DFT results

According to RPBE on rescaled rev-vdW-DF2 geometries, Br at one outermost-plane Si site of the Si-terminated C49-TiSi<sub>2</sub>(021) slab (lattice parameters a < c < b, relaxed Br sits off-site) (remark: the same calculation in rev-vdW-DF2 missed its lab check on pure metals; the real surface would probably be partly covered by its own adatoms) has an E<sub>sub</sub> (Br from HBr(g) − ½H<sub>2</sub>(g), Si to Si(s)) of -1.24 eV and a segregation energy relative to the equivalent site 5.4 Å below the surface (negative if this site is favored) of -4.69 eV.
At the RPBE on rescaled rev-vdW-DF2 geometries level, Zr-substituted Al<sub>3</sub>Ti(110) (Al-terminated, one Al → Zr, site depth 1.1 Å) (remark: the same calculation in rev-vdW-DF2 missed its lab check on pure metals) shows a substitutional energy of Zr at the Al site (μ_Zr and μ_Al from the pure solids) of 0.44 eV and a segregation energy relative to the equivalent site 4.0 Å below the surface (negative if this site is favored) of 0.00 eV.
At the rev-vdW-DF2 level, the Mo(100) slab with a single Sc-for-Mo substitution at 3.0 Å depth (remark: this method missed its lab check on pure metals) shows a substitutional energy of Sc at the Mo site (μ_Sc and μ_Mo from the pure solids) of -0.25 eV and a segregation energy relative to the equivalent site 4.6 Å below the surface (negative if this site is favored) of -0.57 eV.
At the r2SCAN+rVV10 on rescaled rev-vdW-DF2 geometries level, Nb in place of one Si atom 3.2 Å below the Si-terminated Mo3Si(110) surface (remark: the same calculation in rev-vdW-DF2 missed its lab check on pure metals) shows a substitutional energy of Nb at the Si site (μ_Nb and μ_Si from the pure solids) of 2.09 eV.
At the r2SCAN+rVV10 on rescaled rev-vdW-DF2 geometries level, Pd-doped Rh(110) (one substitutional Pd in the topmost layer) (remark: the same calculation in rev-vdW-DF2 missed its lab check on pure metals) shows a substitutional energy of Pd at the Rh site (μ_Pd and μ_Rh from the pure solids) of -0.33 eV and a segregation energy relative to the equivalent site 5.2 Å below the surface (negative if this site is favored) of -0.63 eV.
According to rev-vdW-DF2, the Cu(100) slab with a single Zn-for-Cu substitution at 3.6 Å depth (remark: this method missed its lab check on pure metals) has a substitutional energy of Zn at the Cu site (μ_Zn and μ_Cu from the pure solids) of -0.24 eV and a segregation energy relative to the equivalent site 5.4 Å below the surface (negative if this site is favored) of 0.00 eV.
At the r2SCAN+rVV10 on rescaled rev-vdW-DF2 geometries level, Mg in place of one Si atom 4.5 Å below the Mo/Si-terminated tetragonal MoSi2(110) surface (remark: the same calculation in rev-vdW-DF2 missed its lab check on pure metals) shows a substitutional energy of Mg at the Si site (μ_Mg and μ_Si from the pure solids) of 1.55 eV.